Calculated properties

HSE06-D3(BJ)//r2SCAN+rVV10 with a ωB97M-V cluster correction gives the etch step (*O)3Si(NH2) + HF(g) + H2O(g) → (*O)2SiF(NH2) + *OH + H2O(g) (HF breaking the Si-O back bond, with H2O as the proton's relay) on α-cristobalite SiO₂ cut along the (101) plane and hydroxylated to 4.9 Q³ Si–OH groups per nm² (1.63 nm² supercell) (remark: r2SCAN+rVV10 missed its lab check on barriers) an E(TS) − E(separated reactants) of -0.13 eV and a reverse barrier from the adsorbed products of 0.08 eV.

rev-vdW-DF2//r2SCAN+rVV10 predicts that the etch step (*Si)SiBr3 + Br(g) → *Si• + SiBr4(g) (Br• breaking the last Si-Si back bond; once the site has reacted with 2 HBr) on H-terminated Si(111) with one H per top-layer Si atom (surface unit cell of 1.15 nm²) (remark: r2SCAN+rVV10 missed its lab check on barriers; semilocal DFT tends to lower or remove radicals' barriers; the path was followed in a higher electronic state; without the halogen atom's spin-orbit coupling) has an energy of the transition state relative to the isolated reactants of 0.02 eV.